DFT (r2SCAN) run on amorphous Ga-Zn oxide (Ga:Zn = 2:1), O atom (bonded to 2 Ga and 1 Zn; 3.64 Å from the defect) at an O vacancy (charge +2; the missing O was bonded to 2 Ga and 1 Zn; nearest metals Ga at 2.0 Å, Ga at 2.4 Å, Zn at 2.9 Å, Ga at 3.0 Å and Zn at 3.7 Å) (remark: such values missed their lab check; a learned potential made the glass; includes a lasting rearrangement of the glass) finished: C_Q(¹⁷O) = 3.21 MHz, EFG asymmetry parameter η = 0.81
LAK on r²SCAN geometries run on amorphous InZnO_x (In/Zn = 5/1), O atom (bonded to 3 In and 2 Zn; 3.97 Å from the defect) at two interstitial H from a split H2 (charge 0; as one H on metal and a hydroxyl; the metals nearest to either H are In at 1.8 Å, Zn at 2.3 Å, In at 2.6 Å, In at 2.8 Å and In at 3.2 Å) (remark: such values missed their lab check; a learned potential made the glass) finished: C_Q(¹⁷O) = 1.70 MHz